First-principles data

Compound  Symmetry  Case  Functional  Remark  Result
NbSiC2  P-4m2  -  PET-OMat-S (machine-learned potential)  -  minimum optical phonon frequency ω_min at the Γ point (imaginary modes negative) 203.0 cm⁻¹
Bi2TeSe  P3m1  -  HSE06@PBE  doubtful: the step to a band edge, which was taken from another method's bands, may not hold here  theoretical direct gap E_g,dir 0.438 eV
WReO6  -  atomically thin sheet, under an in-plane biaxial strain of +2.4%  PET-MAD-S 1.6 (machine-learned potential)  -  minimum optical phonon frequency ω_min at the Γ point (imaginary modes negative) -42.65 cm⁻¹
AgCu5Sn2  Pmm2  ε_biax = -0.8% in the (001) plane  DFT-LDA  -  DOS within ~0.2 eV of E_F 0.258 states/eV per atom
SnSi5C6  P3m1  ε_biax = +0.75% in the (0001) plane  PET-OMat-S (machine-learned potential)  -  strain-induced change in total energy 1.837 meV atom⁻¹; ⟨σ_∥⟩ (tension positive) 3.407 GPa
Zn2GaIn3O8  Cm  -  DFT (PBE)  -  average electron effective mass 0.16 m_e
Ge2SSe  Pmm2  -  PET-MAD-S 1.6 (machine-learned potential)  -  average volume per atom 22.0 Å3/atom
TaAsO  P21/c  -  r2SCAN meta-GGA  -  average As-site bond length (4 nearest neighbors) 2.693 Å